When gaseous TeCl4 (name: tellurium tetrachloride) is calculated with binary-encounter-Bethe (BEB) theory on Hartree-Fock orbitals with an ωB97M-V threshold (remark: this method missed its lab check), the maximum total EI cross section is 16.1 Å².

When a complex of P replacing Si and a F interstitial defect ($\mathrm{P_{Si}}$–$\mathrm{F_{i}}$) in zinc-blende Si$_{0.5}$Ge$_{0.5}$ (an ordered alloy, charge 0, Cs symmetry, local vibrational mode: the 2nd highest of 7, mostly of atoms other than the defect's F and P) is calculated with HSE06 at r²SCAN's lattice, the ω$_{harm}$ (64-site cell, 1 k-point) is 436 cm^-1.

We ran r²SCAN + T-matrix and Boltzmann transport on As replacing O ($\mathrm{As_{O}}$) in IGZO (ZnInGaO$_{4}$) (space group R3m) (ordered cell, site: O, coordination: 1 Ga + 3 Zn, defect charge: 0, unpaired electrons: 1, directional avg.) (remark: this method missed its lab check; leaves out scattering by the defect's spin or reorientation; the real, disordered material conducts heat much less well) and found that its number density of defects degrading the 300 K lattice thermal conductivity by 10% is 7.5e+18 per cm³ and its number density of defects degrading the 300 K lattice thermal conductivity by 50% is 1.6e+20 per cm³.

We ran HISS on interstitial C near the interface of nitrided SiO2 on 4H-SiC(11-20) (0.1 Å into the amorphous SiO2 from interface 2, bonded to 1 H + 1 N + 1 Si at charge +2, bonded to 1 O + 2 Si at charge -2) (remark: one site in one model; the defect moves or rebonds away from this site; the same calculation in HSE06 missed its lab check) and found that its effective electron correlation energy, U_eff, of the defect in charge state +1 is 0.04 eV.

When an O atom (bonded to 3 In and 1 Zn; 3.44 Å from the defect) at interstitial H (charge +1; as a hydroxyl; nearest metals Zn at 2.4 Å, In at 2.6 Å, Zn at 2.8 Å, Ga at 3.2 Å and Ga at 3.4 Å) in amorphous In-Ga-Zn oxide (In:Ga:Zn = 3:2:1) is calculated with r²SCAN (remark: not checked against measurements; a learned potential made the glass; without the cell's charged background, about 0.2 eV higher per unit of positive charge; with the core hole its sign may differ), the initial-state O 1s core-level shift (CLS) from the mean O binding energy in the defect-free film is -0.15 eV and the O 1s BE shift (initial state only, same atom, defective minus pristine) is -0.08 eV.

When a Ti atom (in C9H24N3Ti; bonded to 3 N, and to O of the surface) of the adsorbed product of the step O-H* + Ti(NEtMe)4 → O-Ti(NEtMe)3* + HNEtMe on surface-hydroxylated anatase TiO$_{2}$(001) (4.7 OH_t/nm²) (adsorption density 0.78 nm⁻²) is calculated with HSE06 ΔSCF on r²SCAN+rVV10 geometries (remark: its lab check passed, but had no case like this; the real surface's full reconstruction is left out; the product may have lower forms; less sure for a transition metal in a compound), the ΔE$_{B}$(Ti 2p3/2) relative to the substrate line is -2.98 eV.

We ran ωB97M-V/SMD//B3LYP-D4 on the first transition state in the aqueous cleavage of the Mo-N bond of MoO2(OH)-NHMoO2OH (a cluster model of the oxidised surface of a nitride of Mo) by F⁻ (3 further explicit waters, etchant at 1 mol/L, a path on which the metal first binds the new group; at this point: Mo-F forms and H transfer) and found that its Wiberg bond index of the Mo–N bond to the leaving group is 0.58, its intrinsic atomic orbital (IAO) charge on the Mo center is 1.83 e, its IAO partial charge of the leaving nitrogen atom is -0.98 e and its Wiberg index for the partially formed Mo-F bond is 0.10.

We ran HSE06-D3(BJ)//r²SCAN+rVV10 on the reaction O-H* + O-Ta(NMe2)4* → (O)2Ta(NMe2)3* + HNMe2 (later ligand exchange; following O-H* + Ta(NMe2)5 → O-Ta(NMe2)4* + HNMe2; the grafted Ta is bonded to two O of the surface) on hydroxylated monoclinic ZrO$_{2}$(001), with 7.5 bridging OH per nm² (1.07 nm² supercell) and found that its calculated thin-slab band gap with surface states for the starting surface is 3.59 eV, its pre-reaction HOMO level of the slab relative to E$_{vac}$ is -5.26 eV, its position of the initial slab's lowest empty electronic state relative to E$_{vac}$ is -1.68 eV and its calculated electronic gap of the thin slab model with its surface states in the TS structure is 3.57 eV.

When a complex of substitutional Al and substitutional S ($\mathrm{Al_{Ge}}$–$\mathrm{S_{Ge}}$) in diamond-cubic germanium (at the measured lattice, charge 0, spin 1/2, about C3v symmetry, nucleus: Ge with 4 Ge at 2.45 to 2.46 Å, 9.78 Å from the atom with the most spin, mean of 3 alike) is calculated with DD-PBE0 on HSE06 geometries (remark: the cell is far too small for this state; sensitive to the k-mesh; rough, as it's sensitive to the k-mesh; the isotropic part lacks core polarization), the ⁷³Ge isotropic HF parameter a is -7.44 MHz and the anisotropic ⁷³Ge hyperfine coupling constant b (A∥ = a + 2b) is -0.11 MHz.

When CH$_{2}$CHCH on Ni-terminated δ-Ni$_{2}$Si(100) (b < a < c setting) with 5.7 SiCl nm⁻² preadsorbed (surface cell area 1.05 nm²) is calculated with r²SCAN+rVV10//rev-vdW-DF2 (remark: the same calculation in rev-vdW-DF2 missed its lab check on clean surfaces; the layer rearranges into a higher form than its reference, and a lower one may exist), the ΔE$_{f}$ [CH$_{4}$(g)/H$_{2}$(g) reference] is 3.53 eV and the change in adsorption energy relative to the clean surface (positive = weaker binding) is 0.48 eV.

When hydrogen trapped by the silicon vacancy in cobalt disilicide (CoSi$_{2}$) (space group Fm$\bar{3}$m) (H with 1 Si and 2 Co neighbors, including Si vacancy formation, chemical potentials from gaseous H$_{2}$ for H and the pure element for Si) is calculated with RPBE on rescaled r²SCAN geometries (remark: not checked against measurements), the solution energy E$_{sol}$ excluding zero-point energy is 2.20 eV and the heat of solution with the ZPE correction calculated in r2SCAN is 2.23 eV.

We ran RPBE at r²SCAN's lattice on a complex of a Te vacancy and a H interstitial defect ($\mathrm{V_{Te}}$–$\mathrm{H_{i}}$) in zinc-blende cadmium(II) telluride (space group F$\bar{4}$3m) (charge -1, C2v symmetry, local vibrational mode: the 3rd highest of 3, a bend or wag of H across its bonds to Cd and Cd) (remark: the cell may be too small) and found that its ω$_{harm}$ (64-site cell, 1 k-point) is 433 cm^-1.

When a complex of Ge replacing Si and vanadium replacing Si in 4H-carborundum (4H polytype, charge +1, on the Si site with 4 C at 1.89 to 1.90 Å and the Si site with 4 C at 1.88 to 1.89 Å, atom: C with 2 Si at 1.89 Å, 1 V at 1.92 Å and 1 Ge at 1.99 Å, 1.9 Å from the defect) is calculated with r²SCAN, the C Bader charge q (ground state) is -2.07 e and the change in C Bader charge relative to the perfect crystal is 0.70 e.

When Pt replacing Sb ($\mathrm{Pt_{Sb}}$) in BiSbTe$_{3}$ (space group P2/m) (ordered alloy) is calculated with r²SCAN+rVV10 with HSE06 band edges (remark: an unsure finite-size correction; spin-orbit coupling matters here, and is left out; less sure for a partly filled d or f shell; this method missed its lab check), the (+/−) charge transition level above the VBM is 0.37 eV and the (+/−) charge transition level below the CBM is 0.24 eV.

When the Si-O bond-breaking step in wet etching of SiO$_{2}$ (modeled by the SiF$_{3}$-OSi(OH)$_{3}$ cluster) by liquid water (etchant at 1 mol/L, no additional explicit waters, associative path) is calculated with ωB97M-V/SMD//B3LYP-D4 (remark: this method missed its lab check), the relative free energy of the product complex (PC) at 25 °C, with the sum of the isolated reactants set to zero is 20.7 kJ/mol.

We ran HSE on Cr replacing Hf ($\mathrm{Cr_{Hf}}$) in ordered Hf$_{0.5}$Zr$_{0.5}$O$_{2}$ (space group Pc) (polar orthorhombic phase, Hf and Zr in alternate (001) planes, charge -2, spin 2, about C1 symmetry, nucleus: O with 2 Zr at 2.06 to 2.18 Å and 1 Hf at 2.11 Å, 2.5 Å from the atom with the most spin) and found that its smallest-magnitude principal value of the ¹⁷O hyperfine tensor is -6.14 MHz, its ¹⁷O principal hyperfine coupling constant (middle by magnitude) is -6.36 MHz, its ¹⁷O A-tensor eigenvalue of largest magnitude is -9.49 MHz and its core contribution to the ¹⁷O Fermi contact term is 0.55 MHz.

When a H interstitial defect ($\mathrm{H_{i}}$) in titanium disilicide (TiSi$_{2}$) (space group Cmcm) is calculated with r²SCAN (remark: not checked against measurements), the ΔE$_{f}$ relative to the most stable H site (Si-rich limit set by E$_{f}$ = 0 for a native defect) is 0.39 eV.

We ran RPBE on r²SCAN geometries on dissolved Na in NbAl3 (space group I4/mmm) (rich limits set by the pure elements or spontaneous vacancies, ignoring other compounds) (remark: the same calculation in r2SCAN missed its lab check; this route is in doubt) and found that its Nb-rich equilibrium activation enthalpy of diffusion via V_Al, with its most stable site as the zero of energy is 2.80 eV and its activation energy for Al-vacancy-mediated diffusion at equilibrium under Al-rich conditions, referenced to the most stable site is 4.45 eV.

We ran r²SCAN+rVV10 on the etch step (*O)SiF2(CH3) + HCl(g) → *OH + SiClF2(CH3)(g) (HCl breaking the last Si-O back bond) on (101)-oriented α-cristobalite SiO$_{2}$ with 4.9 single surface silanol groups per square nanometer (1.63 nm² surface cell) (remark: not checked against measurements) and found that its reactant adsorption energy (negative if bound) is -0.35 eV, its overall reaction energy (isolated reactants to isolated products) is 0.47 eV, its ΔE (separated reactants → adsorbed products) is 0.10 eV and its E$_{des}$ of the gaseous product is 0.38 eV.

When a surface In atom (bonded to 3 As, and to Cl of the adsorbate; 0.5 Å below the adsorbate-free surface's top heavy atom) beside intact adsorbed MoO2Cl2 on clean In$_{0.5}$Ga$_{0.5}$As(110) slab (adsorption density 0.69 nm⁻²) is calculated with PBEsol ΔSCF on r²SCAN+rVV10 geometries (remark: its lab check passed, but had no case like this; the alloy is an ordered stand-in; its calibration, in a metal, may not carry over), the In 3d5/2 binding energy (referenced to the vacuum level of the adsorbate-free surface, calibrated to one measured line) is 449.07 eV.

We ran r²SCAN+rVV10 on the reaction Si-C + H2 → Si-H + H-C of one molecule with one Si-C bond in a-SiCN:H with 21 at.% H (modeled as Si$_{46}$N$_{32}$C$_{26}$H$_{28}$) (cleavage of one 2.03 Å bond chosen for a low-lying transition state, between an attacked Si bonded to 2 N and 2 C and a leaving C bonded to 4 Si at 112°, 121° and 131° to the cleaved bond) (remark: barely checked against measurements; the glass is a bond-switching model; other bonds change too; this glass's gap and easiest reactions may be those of defects; probably about 0.2 eV too low, to judge by coupled cluster on molecules) and found that its relative TS energy ΔE$_{TS}$ (w.r.t. the gas-phase reactant and guest-free glass) is 1.37 eV and its barrier height from the molecule's lowest-energy configuration adjacent to the bond is 1.32 eV.

We ran r²SCAN on intergranular diffusion of Ti in fcc Al along the (321)[$\bar{1}$11] symmetric tilt CSL boundary (Σ7) (remark: this method missed its lab check; metastable, as the host can rebuild around the defect) and found that its relative energy of the substitutional Ti–vacancy pair on Al sites, referenced to the most stable Ti state there is 0.30 eV.

We ran r²SCAN ΔSCF on r²SCAN+rVV10 geometries on a Cl atom (bonded to W) of intact adsorbed WOCl4 on clean TiN(100) slab (adsorption density 0.86 nm⁻²) (remark: not checked against measurements) and found that its Cl 2p3/2 BE shift, initial-state part (adsorbate-free surface WF added, reference: Cl bonded to W in gas-phase WOCl$_{4}$) is -3.55 eV.

When an O vacancy with added S near the interface of Al2O3 on GaN(0001) (0.8 Å into the amorphous Al2O3 from interface 1, the Ga face, (0001), of GaN against Al2O3) is calculated with HSE (remark: one site in one model; this method missed its lab check), the isotropic 33S hyperfine splitting constant of the atom bearing the most spin density, in the +1 charge state is 15.6 MHz.